Calculated properties

Formula  Case  Method  Remark  Shortest bond from adsorbate O to surface Hf [Å]  Shortest hydrogen bond (O-H···O), adsorbate H to acceptor [Å]  Largest change in O-H bond length on adsorption [Å]
H2O adsorbed on aminated monoclinic HfO2 (001) with surface densities of 3.8 bridging NH2 and 3.8 bridging OH per nm²  molecular adsorption, coverage 0.95 nm⁻²  r2SCAN+rVV10  the surface is metastable, as it has a lower form; at best metastable, as a reacted form is lower in r2SCAN+rVV10  2.41  1.83  0.029